Q: What does r2SCAN on r2SCAN+rVV10 geometries give for a C atom (in C10H24N3W; bonded to 3 H and N; one of 2 alike) of the adsorbed product of the step O-H* + W(NtBu)2(NMe2)2 → O-W(NtBu)2(NMe2)* + HNMe2 on low-cristobalite SiO2 (101) facet terminated by single silanols at 4.9/nm² (adsorbed at a surface density of 0.61 × 10¹⁴ per cm²) (remark: the product may have lower forms)?
A: The ground-state QTAIM charge of C is 0.37 e, the Bader charge of C with the core hole (hole charge included) is -0.78 e, the gain in QTAIM electron population of the adsorbate due to the core hole (exaggerates the charge transfer) is 0.09 and the range of initial-state C 1s core-level shifts among like atoms (max − min) is 0.10 eV.